F on O's site in amorphous In-Ga-Zn oxide (In:Ga:Zn = 2:3:1), at an O site originally bonded to Ga at 1.84 Å, Ga at 1.87 Å, In at 2.07 Å, Fermi level at the conduction band minimum, against ½F2 and ½O2 by HISS (remark: a learned potential made the glass; not checked against measurements; one site in one model) → formation energy at charge +1 0.07 eV
tin-doped HfO2 in the polar Pca2_1 phase, Sn on 6.25% of cation sites, stress-free, one quasi-random Hf30Sn2O64 cell, single domain, axis 1 the long one and 3 along the polarization as counted from fluorite by HSE (remark: not checked against measurements) → stiffness tensor element c44 98 GPa, stiffness tensor element c55 80 GPa, stiffness tensor element c66 130 GPa
free-standing (100) slab of monoclinic (P21/c) Hf0.5Zr0.5O2 with 6 cation layers, Hf and Zr in alternate planes, at +1.5% biaxial strain, bare by HSE06 on r²SCAN+rVV10 geometries (remark: this method missed its lab check; the k-mesh can miss a band edge) → ionisation energy from the bulk band edge (mean of both faces) 8.63 eV
the gas-phase dissociative electron attachment e⁻ + ReO3 → ReO2⁻ + O by r²SCAN-D4//ωB97X-D3(BJ) (remark: not checked against measurements) → 0 K thermochemical limit for the reaction 4.54 eV
Si(001)-(2×1):Br, neutral C atom on Si's site, 2.36 nm² cell by r²SCAN+rVV10 → average bond length between a C atom in the sixth atomic layer and its host neighbors 2.01 Å, mean length of the C atom's bonds to the host (in the ninth atomic layer) 2.01 Å
cubic BAs [F-43m], interstitial Ni, neutral, 1e20 defects/cm³ by PBEsol (partly with r²SCAN force constants) + T-matrix and Boltzmann transport (remark: the same calculation in r2SCAN missed its lab check) → mean phonon-defect scattering rate at 1.5 THz (force-constant perturbation only) 0.50 ns⁻¹, mean phonon-defect scattering rate at 2 THz (force-constant perturbation only) 1.9 ns⁻¹, mean phonon-defect scattering rate at 3 THz (force-constant perturbation only) 22 ns⁻¹, mean phonon-defect scattering rate at 4 THz (force-constant perturbation only) 86 ns⁻¹, mean phonon-defect scattering rate at 6 THz (force-constant perturbation only) 34 ns⁻¹, mean phonon-defect scattering rate at 8 THz (force-constant perturbation only) 56 ns⁻¹
hydrolytic B-O cleavage of B(OH)2-OSi(OH)3 (a cluster representing borosilicate glass) by liquid water, 3 further explicit waters, in pure water, an alternative to the lowest path found, associative path by DLPNO-CCSD(T)/CBS//B3LYP-D4 plus ωB97M-V/SMD solvation (remark: this method missed its lab check) → ΔG‡ at 25 °C (maximum rise in G from the reactants or any prior minimum) 63.9 kJ/mol
metal-insulator-metal stack (amorphous HfO2, TiN(001) electrodes, O excess of 5.2 atoms/nm²), O atom (bonded to 1 Si at 1.66 Å and 2 Hf at 2.23 to 2.27 Å; bonded to the added Si; 2.0 Å into the amorphous HfO2 from the electrode's outer plane) at Si on Ti's site (0.9 Å outside the electrode's outer plane) in a stack by r²SCAN ΔSCF (remark: atoms' shifts narrowly missed their lab check; one small model of the interface; the stack has a lower, rebuilt form; includes a wider rearrangement of the stack; atoms move off their sites; the oxide's binding energies are probably too high) → O 1s CEBE (zero at EF, scale calibrated to one measured line) 530.62 eV
amorphous Mo80P20, melt-quenched, atoms at rest by r²SCAN + Kubo-Greenwood on PBEsol geometries (remark: this method missed its lab check on glasses; a learned potential made the glass) → zero-temperature resistivity 131 μΩ·cm
SiCl2F* ⟶ SiClF* + Cl* at the Si-terminated (011) facet of PtSi (lattice constants b < a < c) by harmonic transition-state theory on optB88-vdW//rev-vdW-DF2 (remark: the same calculation in rev-vdW-DF2 missed its lab check on barriers) → log₁₀ of the forward rate constant kf (s⁻¹) at 200 °C 8.6, log₁₀ of the forward rate constant kf (s⁻¹) at 300 °C 9.3, log₁₀ of the forward rate constant kf (s⁻¹) at 400 °C 9.8, log10 of the backward rate constant in site⁻¹ s⁻¹ at 300 °C and unit coverages 6.7
fcc Ir [Fm-3m], Rh on Ir's site by GGA-PBEsol (remark: this method missed its lab check) → one third of the trace of the isotropic elastic dipole tensor, Tr(P)/3 (positive if the defect expands the lattice) -1.4 eV
amorphous InGaZnO4 of low density (4.75 g/cm³), O atom (bonded to 1 In and 2 Ga at 1.84 to 2.18 Å), defect-free, quenched sample 2 by LAK on r²SCAN geometries (remark: such values missed their lab check; a learned potential made the glass) → ¹⁷O quadrupole coupling C_Q (eQV_zz/h) 3.81 MHz